Computed values

According to DFT (PBEsol), the (100) facet of monoclinic ZnSnO3 in C2/m (film 19.0 angstroms in thickness) (remark: doubtful: it includes the strain energy of another functional's geometry) has a γ_surf of 0.81 J m⁻².
At the DFT (PBE) level, the (11-20) facet of rhombohedral CdHgSSe in R3m (film 4.3 angstroms in thickness) shows a γ_surf of 0.16 J m⁻².
According to DFT (PBE), the (100) surface of TaAsP in C2/m (4.0 Å film) (remark: doubtful: it includes the strain energy of another functional's geometry) has a γ_surf of 1.04 J m⁻².
According to r2SCAN meta-GGA, the (100) facet of rutile VO2 in P42/mnm (film 4.5 angstroms in thickness) (remark: doubtful: it includes the strain energy of another functional's geometry) has a γ_surf of 1.02 J m⁻².